First-principles data

We ran optPBE-vdW on LaYMnRh2 (space group Pmmn, No. 59) and found that its theoretical E_gap is 0.00 eV.